First-principles data

## β-Ga2O3, clean (010) surface, ordered monolayer of the alcohol C12H26O (R-OH → RO* + H*, R = dodecyl, H* on a surface anion), molecular coverage 2.91 nm⁻², 2 per periodic cell
rev-vdW-DF2 results
remark: this kind of calculation missed its lab check; such changes were mostly too negative
change in work function on coating (the step in the vacuum level, with no band bending): -1.36 eV

## β-Si3N4(0001) with 6.0 NH2 and 6.0 NH per nm², reaction Al-N-H* + AlMe3 → Al-N-AlMe2* + CH4 (next cycle's ligand exchange; following N-H* + AlMe3 → N-AlMe2* + CH4 and then N-AlMe2* + NH3 → N-AlMe(NH2)* + CH4 and then N-AlMe(NH2)* + NH3 → N-Al(NH2)2* + CH4; the grafted Al is bonded to one N and two NH2 of the surface), 1.50 nm² cell
RPBE//r2SCAN+rVV10 results
remark: not checked against measurements; other bonds change too
reaction energy (from the separated reactants to the separated products): -1.47 eV
reaction energy (from the separated reactants to the adsorbed products, before desorption): -1.40 eV
desorption energy of the gaseous product: -0.08 eV